First-principles data

crystal & case & functional & remark & shorter reacting Si-O distance at the transition state [Å] & reacting Si-O distance at the transition state (longer of two) [Å] & r‡(Mo–O) for the reacting atoms [Å] \\
\hline
OH-terminated amorphous SiO2 (4.1 OH nm⁻²) & reaction O-[C2H6ClSi]* + MoO2Cl2 → O-MoOCl2(O[C2H6ClSi])* at a full inhibitor layer of dichlorodimethylsilane (bound by SiMe2Cl2 + H* → SiC2H6Cl* + HCl; 2.8 per nm²), supercell area of 1.45 nm² & r²SCAN+rVV10 & one patch of a glass that a learned potential made; the slab has a lower form & 1.85 & 1.91 & 2.25 \\